{"formula": "O-covered Mo(110) (2×1, 0.5 ML, threefold hollows)", "case": "band of the C-H stretch of CH3 bonded to N (the higher in wavenumber of 2 such; one mode per cell) at the reacting site after the step SiMe3(NMe2) → SiMe3* + NMe2*, 1.1 nm² cell", "xc": "PBEsol", "remark": "the product may have lower forms", "mean bond distance of the stretching bonds [Å]": 1.108}
{"formula": "SiO2/Si(001) interface at a compressive biaxial strain of 1.5%", "case": "Si atom (bonded to 4 Si at 2.34 to 2.58 Å; 2.1 Å from the defect's centre; 6.3 Å into the Si from the interface) at a Si vacancy (charge -1; spin moment 1 μB; 7.7 Å into the Si from the interface) in a stack", "xc": "PBEsol ΔSCF on HSE06 geometries", "remark": "atoms' shifts narrowly missed their lab check; one small model of the interface; the frozen core made Si's shifts 12% too large in test molecules", "final-state component of the Si 2p CLS vs. the same atom in the defect-free cell [eV]": -0.16}
{"formula": "EtOH adsorbed on amorphous Si3N4 with 4.3 F and 4.3 NH per nm²", "case": "coverage 0.86 per nm², intact", "xc": "r2SCAN+rVV10", "remark": "one small patch, and a learned potential made the glass; the surface is metastable, as it has a lower form", "surface preparation energy (distortion to the adsorption geometry) [eV]": 0.59, "energy cost of distorting the adsorbate from its free geometry to its adsorbed geometry [eV]": 0.10, "adsorbate-surface interaction energy E_int at the adsorbed geometry [eV]": -1.44, "E_ads,nl (nonlocal dispersion part of the adsorption energy) [eV]": -0.24}
{"formula": "HfSiO4", "sg": "I41/amd", "case": "P on Si's site next to Ti on Hf's site, charge 0, spin 1/2, about C2v symmetry, nucleus: O with 1 P at 1.52 Å, 1 Hf at 2.16 Å and 1 Ti at 2.62 Å, 2.62 Å from the atom with the most spin, mean of 2 alike", "xc": "r2SCAN on HSE06 geometries", "nuclear quadrupole coupling constant of ¹⁷O [MHz]": -5.75, "Voronoi spin population of the atom [electrons]": 0.011}
{"formula": "amorphous indium gallium zinc oxide with an atomic ratio of In:Ga:Zn = 1:1:2", "case": "Ga atom (with a share of the trapped electrons; neighbours O at 1.91, 1.94 and 1.94 Å; nearest metal Ga at 2.44 Å; 1.54 Å from the defect) at an O vacancy holding one H (charge -1; as H on metal; the missing O was bonded to 2 Ga and 1 Zn; nearest metals Ga at 1.5 Å, Ga at 1.7 Å, Zn at 2.1 Å, Zn at 3.2 Å and Zn at 3.4 Å)", "xc": "HSE06 ΔSCF on r2SCAN geometries", "remark": "not checked against measurements; a learned potential made the glass; metals trap two of the electrons, and in HSE06 such forms are almost never as stable as charge +1; without the cell's charged background, about 0.2 eV higher per unit of positive charge", "Ga 2p BE shift vs. mean Ga BE of the defect-free film [eV]": -0.54}
{"formula": "amorphous Ga-Zn mixed oxide with a molar Ga-to-Zn ratio of 1:1", "case": "Ga atom (bonded to 4 O at 1.81 to 1.88 Å) (the higher in coupling of 2 such), defect-free, quenched sample 7", "xc": "LAK on r2SCAN geometries", "remark": "such values missed their lab check; a learned potential made the glass", "⁷¹Ga NMR quadrupolar coupling parameter C_Q [MHz]": 16.4}
{"formula": "amorphous indium gallium zinc oxide with an atomic ratio of In:Ga:Zn = 2:3:1", "case": "O atom (neighbours Ga at 1.82 Å (which has 4 O), Ga at 1.83 Å (4 O), In at 2.32 Å (6 O)), defect-free, quenched sample 5, 1 eV broadening, energy scale calibrated to ZnO's measured peak", "xc": "r2SCAN with a full core hole", "remark": "such values missed their lab check; a learned potential made the glass", "leading-edge position of the O K-edge XAS at σ_abs = 0.25 Mb [eV]": 532.51, "E_centroid (O K-edge XAS, 528–548 eV) [eV]": 538.34, "position of the 1st of 3 absorption peaks at the O K edge [eV]": 534.4, "hν at the 2nd of 3 O K-edge absorption maxima [eV]": 536.7, "O K-edge XAS peak energy E_peak (3rd of 3) [eV]": 538.4}
{"formula": "zinc-blende ZnSe", "sg": "F-43m", "case": "Al on Zn's site next to In on Zn's site, charge 0, Cs symmetry, atom: the defect's Al, with 4 Se and 1 In as neighbours", "xc": "r2SCAN", "highest local vibrational mode (LVM) frequency with only this atom allowed to move [cm^-1]": 307, "Einstein wavenumber along the intermediate principal axis (all other atoms fixed) [cm^-1]": 299, "Einstein wavenumber along the softest principal axis (all other atoms fixed) [cm^-1]": 245}
{"formula": "elementary step HCOOH* → COOH* + H* on the Ru(0001) surface precovered by 3.1 Me-amd nm⁻²", "case": "1.59 nm² cell, Me-amd: N,N'-dimethylacetamidinate", "xc": "harmonic transition-state theory on r2SCAN+rVV10//rev-vdW-DF2", "remark": "the same calculation in rev-vdW-DF2 missed its lab check on clean surfaces' barriers", "log10 of the forward rate constant in s⁻¹ at 200 °C": 11.2, "log10 of the forward rate constant in s⁻¹ at 300 °C": 11.3, "log10 of the forward rate constant in s⁻¹ at 400 °C": 11.3, "log10 of the reverse rate coefficient in s⁻¹ per surface site at 300 °C, for unit coverages of the reacting species": 2.1}
{"formula": "1T-hafnium disulfide", "case": "Bi-for-S substitution", "xc": "HSE06", "remark": "a further charge may be stable; not checked against measurements", "lowest stable charge state q [e]": -1}
{"formula": "formation of CH3Si(CH3)2SiHCl2 from SiCl(CH3)3 and SiHCl via gas-phase insertion", "xc": "ωB97X-D3(BJ)", "R_Si–Cl (reacting bond in reactant 1) [Å]": 2.08, "BO_Mayer(Si–Cl) of the reacting bond in reactant 1": 1.09, "q_Hirshfeld(Si) in the first reactant [e]": 0.39}
{"formula": "a-In-Zn-O (In:Zn = 1:5) containing an H_i defect", "xc": "HISS", "remark": "a learned potential made the glass; the activation energy is too high, to judge by measurements", "standard deviation among samples of the long-range migration barrier measured from the deepest site, charge +1 [eV]": 0.18}
{"formula": "adsorbate-free RuO2(110)", "case": "recoil ejection of O from the surface, kick along the outward normal to the O atom, which has 2 O-Ru bonds to the surface and is outermost, 1.18 nm² cell at 0 K", "xc": "r2SCAN", "remark": "not checked against measurements; r2SCAN probably overstates the slab's magnetism", "energy cost of removing a neutral oxygen atom with all atomic positions fixed [eV]": 5.61}
{"formula": "SiCl4 adsorbed on Si-terminated Mo3Si(110) precovered with 16.3 O per nm²", "case": "1.35 nm² cell", "xc": "rev-vdW-DF2", "remark": "this method missed its lab check on clean surfaces; the surface itself rearranges; the layer rearranges into a lower form than its reference; the search may have missed a lower arrangement of the layer; may include a further rebuilding of the surface", "adsorption energy (negative values indicate binding) [eV]": -0.42, "change in E_ads with respect to the pristine surface (positive = less strongly bound) [eV]": 0.01}
{"formula": "the reaction Hf(NH2)Cp2* → HfCp2(NH)* + H* on Hf/N-terminated HfN(100)", "xc": "harmonic transition-state theory on rev-vdW-DF2", "remark": "this method missed its lab check on barriers; an adsorbate's ring lies on the surface, and has nearly left its metal", "log10 of the reverse rate coefficient in s⁻¹ per surface site at 300 °C, for unit coverages of the reacting species": -0.3}
{"formula": "amorphous In-Ga mixed oxide with a molar In-to-Ga ratio of 1:5", "case": "O atom (bonded to 1 In and 3 Ga; 3.20 Å from the defect) at interstitial H (charge +1; as a hydroxyl; nearest metals Ga at 2.5 Å, In at 2.6 Å, Ga at 2.6 Å, Ga at 2.7 Å and In at 2.8 Å)", "xc": "r2SCAN", "remark": "not checked against measurements; a learned potential made the glass; without the cell's charged background, about 0.2 eV higher per unit of positive charge; with the core hole its sign may differ", "initial-state O 1s binding energy relative to the average for oxygen in the defect-free film [eV]": 0.31, "initial-state contribution to the O 1s binding energy shift, referenced to the same atom with no defect present [eV]": -0.03}
{"formula": "a free-standing (001) film of 3 cation layers cut from polar orthorhombic (Pca21) ZrO2", "case": "polar axis c, with 1 × (F⁻ added on the positive face and O replaced by F on the negative face) per 27 Å² cell", "xc": "PBEsol on r2SCAN+rVV10 geometries", "remark": "not checked against measurements; the bare film is only metastable", "total-energy change from the pristine slab per charge pair introduced at the surfaces, with HF as reactant and H2O as product (negative = exothermic) [eV]": -3.708}
{"formula": "3C-silicon carbide", "sg": "No. 216", "case": "defect pair of a C antisite on the Si site and interstitial H, 3C polytype, charge 0, C3v symmetry", "xc": "RPBE at r2SCAN's lattice", "d_min(H–C) at the defect [Å]": 1.101, "⟨d(C–C)⟩ over 3 C neighbors of the defect C [Å]": 1.572}
{"formula": "single Ga adatom on monolayer MoSe2", "xc": "transition-state theory on rev-vdW-DF2 with r2SCAN+rVV10's prefactor", "remark": "the same calculation in r2SCAN+rVV10 missed its lab check on barriers; only a scale, as the barrier is under 3 kT", "Γ_hop per path in the easiest direction at 250 °C [s⁻¹]": 2.1e+11, "Γ_hop per path in the easiest direction at 400 °C [s⁻¹]": 4.1e+11}
{"formula": "Al vacancy near the interface of pseudomorphic Al0.25Ga0.75N on GaN(0001)", "case": "6.1 Å into the Al0.25Ga0.75N from interface 2, the N face, (000-1), of GaN against Al0.25Ga0.75N, at a site bonded to 4 N", "xc": "HSE06", "remark": "one site in one model; the defect moves or rebonds away from this site; this method missed its lab check", "disproportionation energy U_eff for 2 D^q → D^(q+1) + D^(q−1), q = +3 [eV]": 0.90}
{"formula": "Ni/Rh(111) (single adatom, 3% biaxial tensile strain)", "xc": "r2SCAN+rVV10", "remark": "not checked against measurements; the slab's magnetism may be an artefact", "adatom migration barrier for hopping in the most favorable direction [eV]": 0.256}
{"formula": "a regular Si-Si bond with added OH near the interface of Si4O5N2 on Si(001)", "case": "1.0 Å into the Si from interface 1", "xc": "TASK", "remark": "one site in one model; shallow levels aren't counted; a lower structure may be missing; the defect moves or rebonds away from this site", "stable charge state at the Si VBM [e]": 1, "q(EF = EC), Si [e]": -1}
{"formula": "reaction Al(EtCp)Cl* → Al(EtCp)* + Cl* on Al/Ru-terminated RuAl(110)", "xc": "optB88-vdW//rev-vdW-DF2", "remark": "this method puts whole depositions too far uphill; an adsorbate's ring lies on the surface, and has nearly left its metal", "ΔEr (each adsorbed species calculated separately) [eV]": 0.26}
{"formula": "amorphous indium gallium zinc oxide with an atomic ratio of In:Ga:Zn = 3:2:1", "case": "O atom (bonded to 2 In and 2 Ga; 2.88 Å from the defect) at an O vacancy with one H 2.9 Å away (charge -1; as H on metal; the missing O was bonded to 1 In, 1 Ga and 2 Zn; the metals nearest to the vacant site are Ga at 1.7 Å, In at 1.9 Å, Zn at 2.2 Å, Zn at 2.3 Å and In at 3.6 Å)", "xc": "r2SCAN", "remark": "such values missed their lab check; a learned potential made the glass; it may ionize in a larger cell; metals trap two of the electrons, and in HSE06 such forms are almost never as stable as charge +1", "¹⁷O NMR quadrupolar coupling parameter C_Q [MHz]": -3.35, "quadrupolar asymmetry": 0.78}
{"formula": "gas-phase reaction [B(SiH3)3]2 → 2 B(SiH3)3", "xc": "a collision-limit estimate on ωB97M-V//PBE0-D3(BJ)", "remark": "not checked against measurements", "log10 of an upper bound on the high-pressure rate constant in s⁻¹ at 200 °C": -4.5, "log10 of an upper bound on the high-pressure rate constant in s⁻¹ at 300 °C": -0.3, "log10 of an upper bound on the high-pressure rate constant in s⁻¹ at 400 °C": 2.7}
{"formula": "ferroelectric Pca2_1 Hf0.5Zr0.5O2(001) film sandwiched between Ta-terminated TaN(111) electrodes under short-circuit conditions", "case": "8 cation planes thick, ordered alloy, rock-salt TaN strained to fit the film, abrupt single-domain model, polarization counted from cubic fluorite, with 1/2 H added for each outermost cation at its top interface", "xc": "TASK on r2SCAN+rVV10 geometries", "remark": "not checked against measurements; an electrode reconstructed; such voltages were far off in lab checks, mostly with the wrong sign", "Vbi at D = 0 (top electron barrier minus bottom) [V]": -0.60}
{"formula": "hydroxyl-terminated alpha-Al2O3(0001) with 5.1 terminal and 5.1 bridging OH groups per square nanometer", "case": "surface O atom (bonded to 3 Al; 2.4 Å below the adsorbate-free surface's top heavy atom) beside reacted HNMe2 (turned into C2H8N (with H from the slab, with no bond to the surface)), coverage 0.73 per nm²", "xc": "HSE06 ΔSCF on r2SCAN+rVV10 geometries", "remark": "other products may be lower", "O 1s core-level binding energy (CLBE, from the surface's pre-adsorption vacuum level, aligned to one measured peak) [eV]": 535.99, "O 1s BE shift from the substrate signal [eV]": -0.49}
{"formula": "polar orthorhombic (Pca21) ZrO2 with Al on 3.12% of the cation sites and V on 3.12% of the cation sites", "case": "stress-free, one quasi-random Zr30AlVO64 cell", "xc": "r2SCAN", "remark": "not checked against measurements", "cell length a [Å]": 5.309, "lattice constant b [Å]": 5.053, "unit-cell parameter c [Å]": 5.083}
{"formula": "reaction Ti(CH3)2Cp2* → Ti(CH3)2(Cp)* + (Cp)* on Si-terminated C54-TiSi2(111) precovered with 3.9 N(CH3)2 per nm²", "case": "1.82 nm² cell", "xc": "harmonic transition-state theory on RPBE//rev-vdW-DF2", "remark": "the search may have missed a lower arrangement of the layer; a lower path may have been missed; only an estimate, as no saddle converged; may be too fast, as any rise to the separated fragments isn't counted", "common logarithm of the reaction probability per surface collision from the gas phase at 300 °C, layer blocking not included": -30.5}
{"formula": "bilayer of GaSe-type Ga2SeTe (Te-Ga-Ga-Se from the bottom) on SnSe2 with its upper layer shifted 5/6 of the cell's long diagonal from AbC CbbC stacking", "case": "sites lettered from the bottom, anions in capitals, strained to a common lattice, AbC AccA is at 1/3", "xc": "r2SCAN+rVV10", "remark": "not checked against measurements; rough, as the gap is nearly or fully closed", "energy relative to AbC AccA stacking [meV per unit cell]": 57.75, "spacing of the atomic planes bounding the van der Waals gap [Å]": 3.779, "potential step (top vacuum minus bottom vacuum) [mV]": -121.9}
{"formula": "BP (boron phosphide)", "sg": "No. 216", "case": "substitutional Ti solute on the B site at a coherent (111) twin boundary, a rotation twin, charge +1, relative to its site in the bulk on the polar fault's lower-energy side", "xc": "r2SCAN (VASP)", "remark": "not checked against measurements; uncertain by about 0.005 eV from the potential step across the fault", "E_site (hexagonal stacking, 1.0 Å from the fault midplane toward the anion face) [eV]": 0.187, "site energy ΔE in a cubic stacking environment, 1.6 Å from the centre of the planar defect towards the cation-terminated face [eV]": -0.264, "site energy E_site in cubic (ABC) stacking at a distance of 3.6 Å from the central plane of the fault in the anion-face direction [eV]": 0.093, "site energy ΔE in a cubic stacking environment, 4.3 Å from the centre of the planar defect towards the cation-terminated face [eV]": 0.072, "site energy ΔE in a cubic stacking environment, 6.9 Å from the centre of the planar defect towards the cation-terminated face [eV]": 0.047}
{"formula": "near-interface Si vacancy in SiO2/Si0.75Ge0.25(110) with the Si0.75Ge0.25 strained to match Si", "case": "2.6 Å into the Si0.75Ge0.25 from interface 2, at a site bonded to 2 Ge + 2 Si", "xc": "TASK", "remark": "one site in one model; shallow levels aren't counted; includes a wider rearrangement of the stack", "stable charge state at the VBM of Si0.75Ge0.25 [e]": 0.00, "q (EF at Si0.75Ge0.25 CBM) [e]": -2}